Relaxed structures from a DFT study of interstitial Ga at the 90° Shockley partial in Si (Fd-3m)

They can include metastable forms and reference structures, such as a clean host or a free molecule. Learned potentials proposed many of the starting structures, and made any amorphous part.

The defect in the dipole's cell (GaSi576, charge +1), relaxed in r2SCAN:
577
Lattice="18.8433 -18.9121 -0.0004 21.0148 18.9121 -0.0003 0 0 15.3992" pbc="T T T"
Si 16.479 -12.98 0.031
Si 23.091 -12.995 0.041
Si 18.69 -12.197 0.03
Si 25.262 -12.16 0.037
Si 11.937 -9.841 0.022
Si 7.474 -6.658 0.044
Si 9.703 -5.788 0.041
Si 30.768 3.401 0.034
Si 30.74 5.811 0.028
Si 32.97 6.675 0.033
Si 26.267 9.033 0.008
Si 28.499 9.855 0.025
Si 15.171 12.178 0.02
Si 21.758 12.205 0.029
Si 17.351 12.995 0.023
Si 23.973 12.99 0.041
Si 21.019 -16.155 0.088
Si 16.593 -15.338 0.064
Si 9.69 -3.373 0.064
Si 31.812 -2.916 0.07
Si 5.07 -2.753 0.099
Si 38.02 -0.393 0.125
Si 35.795 0.423 0.137
Si 35.404 2.772 0.062
Si 8.651 2.898 0.127
Si 4.35 3.565 0.094
Si 17.262 15.344 0.062
Si 23.876 15.35 0.078
Si 19.438 16.155 0.072
Si 4.747 -0.397 0.248
Si 2.495 0.399 0.168
Si 31.462 -0.629 0.418
Si 9.089 0.619 0.529
Si 29.257 -0.625 1.385
Si 11.354 0.631 1.427
Si 15.725 -0.394 1.694
Si 24.701 0.393 1.736
Si 26.414 -3.564 1.832
Si 13.139 -3.472 1.823
Si 19.874 -3.545 1.833
Si 28.642 -2.86 1.807
Si 22.109 -2.75 1.828
Si 15.436 -2.74 1.822
Si 22.415 -0.399 1.792
Si 17.983 0.398 1.761
Si 18.281 2.746 1.821
Si 11.777 2.912 1.785
Si 20.52 3.548 1.838
Si 13.989 3.601 1.805
Si 14.054 5.94 1.844
Si 15.306 -9.825 1.921
Si 21.95 -9.846 1.919
Si 28.523 -9.791 1.87
Si 17.534 -9.05 1.913
Si 10.823 -9.019 1.949
Si 24.147 -9.039 1.91
Si 30.733 -6.759 1.871
Si 17.552 -6.689 1.875
Si 24.159 -6.695 1.876
Si 13.082 -5.851 1.875
Si 19.782 -5.905 1.871
Si 26.367 -5.91 1.858
Si 25.022 2.73 1.868
Si 27.354 3.413 1.871
Si 27.376 5.818 1.906
Si 20.633 5.907 1.871
Si 29.622 6.638 1.947
Si 16.259 6.71 1.866
Si 22.87 6.691 1.883
Si 9.69 6.803 1.863
Si 29.617 9.039 1.948
Si 16.282 9.054 1.901
Si 22.903 9.055 1.916
Si 11.902 9.83 1.872
Si 25.136 9.834 1.928
Si 18.48 9.853 1.912
Si 18.446 12.206 1.947
Si 17.716 -16.141 2.002
Si 19.91 -15.349 2.006
Si 13.13 -12.985 1.959
Si 19.798 -12.994 1.963
Si 15.351 -12.192 1.951
Si 21.994 -12.2 1.96
Si 10.826 -6.617 1.953
Si 32.92 -5.968 1.954
Si 6.319 -5.892 1.975
Si 32.871 -3.634 2.004
Si 6.245 -3.519 2.012
Si 35.016 -2.766 1.992
Si 8.464 -2.651 2.024
Si 32.043 2.711 1.964
Si 5.445 2.766 2.031
Si 34.25 3.562 1.978
Si 7.572 3.661 2.039
Si 7.513 5.993 1.969
Si 25.11 12.208 1.961
Si 20.644 12.998 1.958
Si 20.544 15.354 1.997
Si 22.741 16.147 2.01
Si 1.434 -0.403 2.089
Si 34.808 -0.403 2.08
Si 39.05 0.412 2.068
Si 5.81 0.419 2.2
Si 32.613 0.394 2.151
Si 8.087 -0.313 2.388
Si 12.365 -0.304 3.42
Si 29.381 0.428 3.525
Si 14.656 0.408 3.595
Si 12.017 -2.646 3.74
Si 19.05 -0.401 3.69
Si 21.299 0.407 3.702
Si 14.995 2.751 3.721
Si 17.217 3.542 3.748
Si 10.776 3.76 3.735
Si 18.627 -9.857 3.845
Si 25.229 -9.821 3.841
Si 20.837 -9.08 3.84
Si 14.189 -9.027 3.844
Si 27.426 -9.04 3.797
Si 14.2 -6.653 3.806
Si 20.837 -6.734 3.804
Si 27.423 -6.715 3.784
Si 23.042 -5.965 3.8
Si 29.636 -6.007 3.787
Si 16.451 -5.896 3.797
Si 29.639 -3.686 3.756
Si 23.071 -3.636 3.768
Si 16.537 -3.536 3.754
Si 25.266 -2.903 3.761
Si 18.794 -2.753 3.757
Si 25.321 -0.581 3.76
Si 28.646 2.703 3.774
Si 21.605 2.754 3.759
Si 23.873 3.536 3.766
Si 17.325 5.899 3.786
Si 23.98 5.899 3.802
Si 10.783 6.065 3.775
Si 13 6.746 3.773
Si 19.541 6.698 3.798
Si 26.238 6.655 3.81
Si 26.265 9.041 3.847
Si 13.003 9.067 3.791
Si 19.574 9.056 3.832
Si 15.199 9.843 3.83
Si 21.79 9.845 3.844
Si 21.019 -16.154 3.941
Si 16.581 -15.345 3.922
Si 16.468 -12.989 3.887
Si 23.091 -12.992 3.892
Si 18.679 -12.211 3.884
Si 25.263 -12.156 3.887
Si 11.956 -9.813 3.873
Si 7.476 -6.66 3.894
Si 9.704 -5.79 3.892
Si 9.692 -3.374 3.914
Si 5.07 -2.753 3.95
Si 31.756 -2.796 3.899
Si 35.389 2.77 3.926
Si 30.884 3.509 3.889
Si 4.35 3.567 3.946
Si 30.796 5.883 3.877
Si 33.012 6.718 3.885
Si 28.499 9.852 3.875
Si 15.169 12.179 3.871
Si 21.758 12.205 3.879
Si 17.347 13.003 3.877
Si 23.974 12.99 3.89
Si 17.255 15.355 3.92
Si 23.876 15.351 3.93
Si 19.433 16.16 3.928
Si 37.996 -0.39 4.004
Si 2.493 0.4 4.027
Si 35.758 0.419 4.034
Si 8.651 2.897 3.976
Si 4.747 -0.396 4.101
Si 31.546 -0.421 4.074
Si 9.091 0.619 4.379
Ga 27.456 -0.568 4.635
Si 11.357 0.63 5.276
Si 15.727 -0.395 5.545
Si 17.985 0.396 5.615
Si 11.778 2.912 5.634
Si 28.522 -9.793 5.717
Si 30.734 -6.773 5.707
Si 17.542 -6.697 5.731
Si 24.14 -6.716 5.733
Si 26.351 -5.958 5.716
Si 13.081 -5.854 5.727
Si 19.77 -5.915 5.728
Si 19.853 -3.557 5.698
Si 26.368 -3.624 5.694
Si 13.138 -3.473 5.674
Si 28.597 -2.912 5.682
Si 22.077 -2.761 5.698
Si 15.435 -2.741 5.674
Si 22.239 -0.401 5.68
Si 24.441 0.4 5.68
Si 18.28 2.744 5.67
Si 24.967 2.718 5.677
Si 27.314 3.418 5.665
Si 20.518 3.547 5.687
Si 13.991 3.6 5.654
Si 27.359 5.822 5.713
Si 14.055 5.939 5.692
Si 20.633 5.906 5.719
Si 16.26 6.708 5.715
Si 22.869 6.691 5.729
Si 9.69 6.802 5.711
Si 16.282 9.054 5.749
Si 11.904 9.82 5.711
Si 13.118 -12.998 5.82
Si 19.793 -12.999 5.816
Si 15.34 -12.201 5.81
Si 21.989 -12.207 5.812
Si 21.941 -9.856 5.771
Si 15.299 -9.833 5.775
Si 17.527 -9.058 5.768
Si 24.137 -9.055 5.765
Si 10.819 -9.025 5.801
Si 10.824 -6.621 5.806
Si 6.32 -5.892 5.824
Si 32.903 -5.937 5.78
Si 32.837 -3.589 5.818
Si 34.991 -2.748 5.844
Si 7.513 5.992 5.818
Si 29.613 6.625 5.794
Si 29.614 9.031 5.801
Si 22.903 9.055 5.764
Si 25.136 9.835 5.774
Si 18.48 9.854 5.76
Si 18.444 12.208 5.797
Si 25.111 12.208 5.809
Si 20.643 12.999 5.808
Si 20.541 15.355 5.849
Si 17.71 -16.144 5.858
Si 19.905 -15.353 5.859
Si 6.247 -3.519 5.862
Si 8.465 -2.651 5.874
Si 29.437 -0.668 5.948
Si 1.427 -0.405 5.947
Si 39.039 0.409 5.936
Si 32.011 2.708 5.858
Si 5.446 2.766 5.881
Si 34.229 3.546 5.851
Si 7.573 3.661 5.888
Si 22.738 16.146 5.861
Si 34.66 -0.396 5.955
Si 5.812 0.418 6.051
Si 32.386 0.362 6.107
Si 8.09 -0.313 6.237
Si 12.368 -0.304 7.271
Si 14.658 0.408 7.448
Si 27.795 0.352 7.375
Si 25.56 -0.418 7.547
Si 27.417 -9.067 7.649
Si 27.409 -6.751 7.642
Si 29.628 -6.082 7.631
Si 29.624 -3.783 7.625
Si 23.152 -3.555 7.623
Si 16.523 -3.545 7.611
Si 18.777 -2.759 7.62
Si 25.368 -2.771 7.615
Si 12.018 -2.646 7.591
Si 19.007 -0.405 7.573
Si 21.234 0.411 7.61
Si 28.38 2.657 7.625
Si 14.996 2.752 7.572
Si 21.596 2.754 7.612
Si 17.218 3.541 7.599
Si 23.871 3.536 7.612
Si 10.778 3.761 7.585
Si 17.325 5.898 7.634
Si 23.976 5.899 7.649
Si 10.784 6.066 7.624
Si 26.238 6.649 7.648
Si 13.002 6.747 7.621
Si 19.541 6.697 7.648
Si 13.002 9.068 7.638
Si 16.468 -12.99 7.74
Si 23.087 -13 7.743
Si 18.681 -12.206 7.736
Si 25.258 -12.168 7.738
Si 11.929 -9.853 7.725
Si 18.636 -9.848 7.698
Si 25.221 -9.838 7.694
Si 14.167 -9.053 7.696
Si 20.849 -9.06 7.692
Si 7.475 -6.661 7.744
Si 14.186 -6.672 7.658
Si 20.864 -6.704 7.657
Si 16.437 -5.908 7.651
Si 23.075 -5.908 7.653
Si 9.704 -5.79 7.742
Si 30.735 3.369 7.746
Si 30.72 5.789 7.733
Si 32.955 6.659 7.738
Si 26.263 9.037 7.689
Si 19.574 9.056 7.68
Si 21.79 9.843 7.692
Si 15.194 9.856 7.67
Si 28.497 9.852 7.725
Si 15.158 12.197 7.703
Si 21.758 12.204 7.727
Si 17.341 13.006 7.722
Si 23.974 12.989 7.738
Si 21.017 -16.158 7.792
Si 16.576 -15.348 7.777
Si 9.692 -3.374 7.764
Si 31.744 -2.865 7.761
Si 5.071 -2.754 7.799
Si 35.382 2.763 7.787
Si 8.653 2.898 7.825
Si 4.348 3.561 7.796
Si 23.876 15.35 7.779
Si 17.241 15.358 7.765
Si 19.421 16.159 7.776
Si 37.948 -0.397 7.853
Si 2.495 0.397 7.878
Si 35.685 0.403 7.894
Si 4.749 -0.397 7.951
Si 31.257 -0.577 8.054
Si 9.095 0.62 8.228
Si 28.991 -0.606 9.14
Si 11.359 0.632 9.126
Si 15.712 -0.395 9.409
Si 19.87 -3.551 9.545
Si 26.409 -3.599 9.535
Si 13.134 -3.475 9.527
Si 28.621 -2.898 9.507
Si 15.429 -2.742 9.529
Si 22.102 -2.747 9.546
Si 22.337 -0.395 9.51
Si 17.963 0.4 9.49
Si 24.577 0.412 9.497
Si 18.278 2.746 9.525
Si 24.954 2.749 9.546
Si 11.78 2.913 9.485
Si 13.993 3.602 9.505
Si 20.518 3.55 9.542
Si 14.055 5.941 9.542
Si 21.945 -9.851 9.621
Si 15.293 -9.843 9.624
Si 28.522 -9.803 9.571
Si 17.523 -9.06 9.617
Si 24.14 -9.047 9.614
Si 30.737 -6.792 9.565
Si 17.546 -6.698 9.58
Si 24.151 -6.704 9.58
Si 32.907 -5.963 9.637
Si 13.077 -5.856 9.578
Si 19.776 -5.909 9.577
Si 26.357 -5.936 9.56
Si 27.258 3.486 9.551
Si 20.632 5.908 9.571
Si 27.339 5.862 9.586
Si 29.6 6.623 9.649
Si 16.26 6.711 9.56
Si 22.869 6.691 9.58
Si 9.691 6.794 9.562
Si 16.28 9.057 9.59
Si 22.903 9.054 9.613
Si 11.905 9.805 9.566
Si 25.136 9.831 9.621
Si 18.48 9.853 9.608
Si 18.442 12.207 9.642
Si 17.711 -16.146 9.706
Si 19.906 -15.353 9.708
Si 13.097 -13.021 9.666
Si 19.795 -12.998 9.666
Si 15.324 -12.213 9.656
Si 21.991 -12.204 9.662
Si 10.814 -9.029 9.651
Si 10.822 -6.624 9.655
Si 6.32 -5.893 9.673
Si 32.84 -3.627 9.683
Si 6.247 -3.52 9.711
Si 34.981 -2.758 9.696
Si 8.465 -2.652 9.723
Si 31.963 2.651 9.698
Si 5.448 2.763 9.73
Si 34.187 3.52 9.693
Si 7.574 3.658 9.738
Si 7.513 5.988 9.669
Si 29.611 9.028 9.65
Si 25.111 12.204 9.656
Si 20.642 12.996 9.656
Si 20.539 15.352 9.694
Si 22.737 16.142 9.709
Si 1.419 -0.409 9.789
Si 34.595 -0.414 9.829
Si 39.025 0.404 9.771
Si 5.819 0.417 9.898
Si 32.289 0.298 9.968
Si 8.094 -0.314 10.085
Si 12.36 -0.303 11.126
Si 27.996 0.315 11.155
Si 14.648 0.411 11.306
Si 29.644 -3.75 11.446
Si 12.014 -2.646 11.442
Si 19.052 -0.401 11.415
Si 25.713 -0.405 11.352
Si 21.302 0.409 11.442
Si 14.995 2.755 11.425
Si 10.777 3.759 11.436
Si 18.638 -9.845 11.545
Si 25.227 -9.83 11.541
Si 20.852 -9.054 11.54
Si 27.422 -9.055 11.497
Si 14.169 -9.05 11.544
Si 14.19 -6.669 11.507
Si 20.874 -6.697 11.504
Si 27.42 -6.736 11.484
Si 29.637 -6.054 11.474
Si 16.443 -5.905 11.499
Si 23.087 -5.896 11.499
Si 16.534 -3.542 11.458
Si 23.182 -3.541 11.467
Si 18.792 -2.754 11.466
Si 25.402 -2.749 11.45
Si 28.398 2.65 11.453
Si 21.601 2.758 11.468
Si 17.219 3.546 11.453
Si 23.864 3.548 11.479
Si 17.324 5.904 11.485
Si 23.972 5.908 11.507
Si 10.783 6.063 11.476
Si 13.001 6.743 11.474
Si 19.543 6.697 11.501
Si 26.227 6.673 11.516
Si 13.003 9.063 11.494
Si 19.574 9.055 11.531
Si 26.258 9.052 11.549
Si 15.199 9.839 11.521
Si 21.792 9.84 11.544
Si 21.023 -16.156 11.637
Si 16.569 -15.35 11.619
Si 16.465 -12.991 11.585
Si 23.092 -12.996 11.591
Si 18.679 -12.205 11.582
Si 25.262 -12.162 11.587
Si 11.931 -9.851 11.573
Si 7.474 -6.66 11.594
Si 9.702 -5.79 11.591
Si 9.69 -3.375 11.614
Si 31.774 -2.886 11.636
Si 5.071 -2.755 11.646
Si 35.373 2.757 11.623
Si 30.736 3.375 11.591
Si 4.353 3.564 11.644
Si 30.725 5.792 11.582
Si 32.956 6.663 11.586
Si 28.496 9.853 11.575
Si 15.168 12.173 11.554
Si 21.759 12.2 11.576
Si 17.344 13 11.572
Si 23.975 12.982 11.588
Si 23.878 15.344 11.626
Si 17.246 15.352 11.611
Si 19.424 16.156 11.622
Si 37.952 -0.398 11.695
Si 2.503 0.399 11.713
Si 35.689 0.398 11.726
Si 8.651 2.897 11.676
Si 4.753 -0.398 11.794
Si 31.321 -0.608 12.001
Si 9.089 0.619 12.08
Si 29.072 -0.619 12.981
Si 11.351 0.632 12.979
Si 28.645 -2.896 13.348
Si 15.727 -0.394 13.252
Si 22.409 -0.392 13.347
Si 17.986 0.399 13.328
Si 24.678 0.402 13.313
Si 11.777 2.913 13.336
Si 28.521 -9.796 13.421
Si 30.735 -6.779 13.412
Si 17.553 -6.692 13.427
Si 24.161 -6.698 13.426
Si 13.079 -5.854 13.426
Si 19.785 -5.903 13.424
Si 26.366 -5.928 13.405
Si 26.431 -3.591 13.373
Si 13.136 -3.473 13.374
Si 19.885 -3.544 13.39
Si 15.432 -2.74 13.374
Si 22.121 -2.739 13.387
Si 18.285 2.747 13.377
Si 24.982 2.746 13.393
Si 20.527 3.547 13.4
Si 27.283 3.483 13.387
Si 13.989 3.604 13.357
Si 14.054 5.943 13.397
Si 20.635 5.906 13.426
Si 27.349 5.859 13.433
Si 16.259 6.712 13.415
Si 22.872 6.689 13.442
Si 9.69 6.8 13.413
Si 16.28 9.057 13.447
Si 11.903 9.815 13.417
Si 17.719 -16.142 13.545
Si 13.107 -13.011 13.512
Si 19.799 -12.994 13.511
Si 15.333 -12.205 13.504
Si 21.994 -12.2 13.509
Si 15.299 -9.836 13.472
Si 21.95 -9.847 13.468
Si 17.529 -9.054 13.465
Si 10.817 -9.024 13.499
Si 24.145 -9.041 13.461
Si 10.824 -6.621 13.504
Si 32.922 -5.991 13.488
Si 6.318 -5.892 13.524
Si 32.876 -3.666 13.532
Si 35.002 -2.764 13.548
Si 31.985 2.665 13.54
Si 34.205 3.531 13.536
Si 7.513 5.99 13.518
Si 29.606 6.63 13.496
Si 29.614 9.034 13.499
Si 22.903 9.053 13.47
Si 25.137 9.83 13.484
Si 18.481 9.851 13.459
Si 18.446 12.204 13.491
Si 25.11 12.204 13.513
Si 20.645 12.995 13.504
Si 20.544 15.35 13.54
Si 19.912 -15.349 13.552
Si 6.245 -3.519 13.561
Si 8.463 -2.652 13.573
Si 1.44 -0.406 13.625
Si 39.059 0.411 13.596
Si 5.447 2.764 13.58
Si 7.573 3.659 13.588
Si 22.741 16.142 13.554
Si 34.657 -0.413 13.683
Si 5.811 0.417 13.748
Si 32.383 0.326 13.831
Si 8.087 -0.314 13.937
Si 12.362 -0.303 14.971
Si 28.099 0.331 15.012
Si 14.651 0.41 15.147
Si 25.797 -0.412 15.197
Si 27.423 -9.046 15.348
Si 27.422 -6.725 15.336
Si 29.639 -6.04 15.328
Si 16.445 -5.901 15.345
Si 23.095 -5.891 15.345
Si 29.654 -3.732 15.301
Si 16.534 -3.539 15.302
Si 23.191 -3.535 15.311
Si 18.792 -2.753 15.305
Si 25.416 -2.746 15.288
Si 12.015 -2.645 15.29
Si 19.07 -0.402 15.255
Si 21.331 0.401 15.272
Si 28.439 2.666 15.292
Si 14.994 2.752 15.272
Si 21.623 2.751 15.322
Si 17.216 3.545 15.3
Si 23.899 3.527 15.338
Si 10.776 3.761 15.286
Si 17.323 5.902 15.336
Si 10.783 6.067 15.326
Si 19.54 6.699 15.35
Si 12.999 6.752 15.326
Si 13 9.075 15.347
Si 18.645 -9.839 15.393
Si 25.228 -9.827 15.39
Si 14.174 -9.043 15.391
Si 20.858 -9.049 15.388
Si 14.193 -6.664 15.354
Si 20.88 -6.692 15.352
Si 23.986 5.893 15.363
Si 26.248 6.643 15.38
Si 19.573 9.057 15.382
Si 15.199 9.844 15.38
Si 21.79 9.845 15.395
